Calculated properties

When As3 Ba1 in #12 is calculated with r²SCAN, the ΔHf is -0.79 eV/atom.

When Br2 I1 K1 in #166 is calculated with SevenNet-0 (machine-learned potential), the ΔHf is -1.06 eV/atom.

We ran PBEsol on Nb1 Ru5 Si4 in #123 and found that its ΔHf is -0.65 eV/atom.

We ran PBEsol on Mg2 Sc1 Sn3 in #65 and found that its ΔHf is -0.36 eV/atom.

When La3CrAlS7 in P63 is calculated with MACE-MPA-0 (machine-learned potential), the ΔHf is -1.72 eV/atom.

When La2 O5 Sn1 in #55 is calculated with r2SCAN+rVV10, the ΔHf is -3.09 eV/atom.

We ran r2SCAN+rVV10 on Mo2 S3 Se3 Ti1 in #8 (remark: doubtful: it includes the strain energy of another functional's geometry) and found that its ΔHf is -0.99 eV/atom.

When ordered Pt2Ge0.2Si0.8 in #12 is calculated with r²SCAN, the ΔHf is -0.70 eV/atom.

When Ni1 Ru1 Y2 in #123 is calculated with r²SCAN (remark: doubtful: it includes the strain energy of another functional's geometry), the ΔHf is -0.38 eV/atom.

We ran LDA on Ba6 Ge1 O2 Si1 in #121 (remark: doubtful: it includes the strain energy of another functional's geometry) and found that its ΔHf is -1.39 eV/atom.

We ran r²SCAN on Bi1 Ca1 Fe2 O6 in #146 and found that its ΔHf is -1.84 eV/atom.

We ran r²SCAN on Ge2 Np1 Pd2 in #139 and found that its ΔHf is -0.68 eV/atom.

When F7 In1 Lu1 Sc1 in #71 is calculated with SevenNet-0 (machine-learned potential), the ΔHf is -3.56 eV/atom.

We ran PBEsol on Mg5 Se1 Sr1 Te5 in #8 and found that its ΔHf is -1.01 eV/atom.

We ran PET-OMAD-S (machine-learned potential) on Al1 Rh1 Y4 in #216 and found that its ΔHf is -0.51 eV/atom.

When Sc1 Te2 in #71 is calculated with HSE06 (remark: doubtful: it includes the strain energy of another functional's geometry), the ΔHf is -1.13 eV/atom.

We ran rVV10 on an isolated sheet of Br1 Cr2 I1 Te2 in #25 (1 layer) and found that its ΔHf is -0.39 eV/atom.

We ran PBEsol on Ti4BiN2S in P-6m2 and found that its ΔHf is -1.40 eV/atom.

When As1 Cu1 Ge1 S1 in #160 is calculated with LDA (remark: doubtful: it includes the strain energy of another functional's geometry), the ΔHf is -0.21 eV/atom.

When Cu5 Sb1 in #12 is calculated with HSE06 (remark: doubtful: it includes the strain energy of another functional's geometry), the ΔHf is 0.01 eV/atom.

We ran PBEsol on In1 Pt1 Rh2 in #139 and found that its ΔHf is -0.20 eV/atom.

We ran LDA on Ag1 Ni1 Ti1 in #107 (remark: doubtful: it includes the strain energy of another functional's geometry) and found that its ΔHf is -0.20 eV/atom.

When Cd4 S1 Se1 Te2 in #38 is calculated with SevenNet-l3i5 (machine-learned potential), the ΔHf is -0.53 eV/atom.

We ran r2SCAN+rVV10 on a sheet of KOsOBr4 in C2/m (1 layer) and found that its ΔHf is -1.03 eV/atom.

When Cu2 Ni3 Ru2 in #160 is calculated with MACE-MPA-0 (machine-learned potential), the ΔHf is 0.12 eV/atom.

When Ag4Zn3 in P6/mmm is calculated with PET-MAD-S 1.6 (machine-learned potential), the ΔHf is 0.00 eV/atom.

When mu-Ta6Fe7 is calculated with r²SCAN, the ΔHf is -0.08 eV/atom.

We ran LDA on ordered BaSe0.75Te0.25 in #139 (remark: doubtful: it includes the strain energy of another functional's geometry) and found that its ΔHf is -1.97 eV/atom.

We ran PET-OMat-S (machine-learned potential) on Fe2Co5Ni2Pd3 in C2/m and found that its ΔHf is 0.01 eV/atom.

We ran PBEsol on Cu2 Se3 Si1 in #36 and found that its ΔHf is -0.27 eV/atom.

We ran r²SCAN on As1 La1 O8 Sc1 V1 in #119 and found that its ΔHf is -2.87 eV/atom.

We ran r2SCAN+D3(BJ) on Nb1 S3 Te3 W2 in #8 and found that its ΔHf is -0.64 eV/atom.